Au2Sr3Si4 [C2/m]
functional: r2SCAN
Sr 4d projected DOS at the Fermi level (states/eV per Sr atom): 0.45
Au 5d projected DOS at the Fermi level (states/eV per Au atom): 0.11
Si 3p projected DOS at the Fermi level (states/eV per Si atom): 0.37